Simulation summary

Zr3Mo on amorphous HfO2
functional: r²SCAN with HSE06 band edges
remark: a learned potential made the glass; doubtful
p-type Schottky barrier height: 4.339 eV

VPt on H-terminated diamond(110)
functional: r²SCAN with HSE06 band edges
remark: this method failed its lab check
n-type Schottky barrier height: 4.85 eV
p-type Schottky barrier height: 0.45 eV

a-ZrO2–crystalline Ti3WC4 interface, interfacial oxygen 4.5 nm⁻²
functional: r²SCAN with HSE06 band edges
remark: a learned potential made the glass; doubtful
p-type Schottky barrier height: 4.211 eV

cubic TiIr3 (100)/GdFeO3-type SrRuO3 (010) interface
functional: r²SCAN+rVV10
separation work: 4.86 J m-2
shortest nearest-neighbor distance across the interface: 1.88 Å
contact potential across the interface: 0.28 eV

rhombohedral GeSb2Te4 (0001)/tetragonal AgInSe2 (101) interface
functional: r²SCAN+rVV10
separation work: 0.25 J m-2
shortest nearest-neighbor distance across the interface: 2.97 Å
dipole potential step across the interface: -0.35 eV

TiO2 (100) (P42/mnm)/orthorhombic GeSe (100) interface
functional: r²SCAN+rVV10
separation work: 0.31 J m-2
shortest nearest-neighbor distance across the interface: 2.80 Å
dipole potential step across the interface: 0.78 eV

TaTe2 contact to c-BN (110)
functional: r²SCAN with HSE06 band edges
remark: this method failed its lab check
n-type Schottky barrier height: 2.73 eV
p-type Schottky barrier height: 3.05 eV

hexagonal Ta3AlC2 (0001)/hexagonal WS2 (0001) interface
functional: r²SCAN+rVV10
remark: this method failed a lab check: work of separation
separation work: 2.22 J m-2

rhombohedral Sb (0001)/orthorhombic BaSiN2 (010)
functional: r²SCAN+rVV10 with HSE06 band edges
remark: this method failed a lab check: a barrier's change between two metals on one substrate
n-type Schottky barrier height: 3.66 eV
p-type Schottky barrier height: 0.47 eV

trigonal BiPO4 (10-10)/orthorhombic InI (001) interface
functional: r²SCAN+rVV10
shortest nearest-neighbor distance across the interface: 2.28 Å

rhombohedral YOF (0001)/rhombohedral MoS2 (0001) interface
functional: r²SCAN+rVV10
separation work: 0.27 J m-2
shortest nearest-neighbor distance across the interface: 3.00 Å
dipole potential step across the interface: -0.03 eV

interstitially incorporated H at the SiO2/Si(111) boundary, graded interface structure, 1.95×10¹⁴ per cm²
functional: r²SCAN
remark: another sort of site lies lower; includes band bending; an idealized interface; this method failed its lab check
electron potential energy step due to the dopant, SiO2 side minus Si side: -0.56 eV

N-terminated Ta2N (11−21) with a Sb (0001) overlayer
functional: r²SCAN+rVV10
ideal work of separation (W_sep): 0.72 J m-2
θc: 0 °
film–substrate separation: 1.99 Å

baddeleyite-type HfO2 (−111) with an Al (111) overlayer
functional: r²SCAN+rVV10
remark: this method failed its lab check
ideal work of separation (W_sep): 0.93 J m-2
min(W_sep, 2γ_metal): 0.93 J m-2
θc: 96 °

P63/mmc C(0001) on P4/mcc TaTe4(100)
functional: r²SCAN+rVV10
separation work: 0.27 J m-2
shortest nearest-neighbor distance across the interface: 3.54 Å
contact potential across the interface: -0.49 eV

ZrN contact to CdTe (001)
functional: r²SCAN with HSE06 band edges
remark: this method failed a lab check: a barrier's change between two contacts on one III–V crystal; this method failed a lab check: a barrier's change between two nitrides or other such compounds on Si or Ge
n-type Schottky barrier height: 0.86 eV
p-type Schottky barrier height: 0.38 eV